At the r²SCAN level, Cu2ZnGe2 (space group P-3m1) shows a crystallographic density D_x of 6.81 g/cm3, an energy above the convex hull of competing phases of 33 meV atom⁻¹, an E_coh of 3.42 eV per atom and a density of states at the Fermi level of 0.17 per eV per atom.
According to r²SCAN+rVV10, Ag₄Se (space group P-3m1) has a crystallographic density D_x of 9.35 g/cm3, an energy above the convex hull of competing phases of 173 meV atom⁻¹, an E_coh of 2.98 eV per atom and a density of states at the Fermi level of 0.28 per eV per atom.
According to r²SCAN, K2NiO3 (space group C2/c) has a bulk elastic modulus of 60 GPa.
At the r²SCAN level, YInW₂N₆ (space group P2₁/c) shows a crystallographic density D_x of 7.49 g/cm3, an energy above the convex hull of competing phases of 59 meV atom⁻¹ and an E_coh of 5.83 eV per atom.
According to r²SCAN+U, Ni₂ZrO₄ (space group P4/mmm) has a crystallographic density D_x of 6.02 g/cm3 and an energy above the convex hull of competing phases of 321 meV atom⁻¹.
According to r²SCAN+rVV10, Bi2Ge2S5 (space group P21/m) has a theoretical energy gap of 0.79 eV.
According to r²SCAN+rVV10, Sc₂SnSiSe₆ (space group P-1) has a heat of formation of -1.19 eV per atom.
According to r²SCAN, YMn₂Al₂B (space group P4/mmm) has a heat of formation of -0.36 eV per atom.